First-principles data

## β-N4Si3, Sr at the Si position (SrSi), charge -2, Sr relaxed off the site, like an interstitial beside a vacancy, no free-carrier scattering, 1e20 defects/cm³, averaged over directions
PBEsol (partly with r²SCAN force constants) + T-matrix and Boltzmann transport results
remark: the same calculation in r2SCAN missed its lab check on dopants that give free carriers; the defect's scattering is probably a little low; this method makes the pure crystal's conductivity far too high
1/κ_defective − 1/κ_pristine at 300 K: 13 m K/kW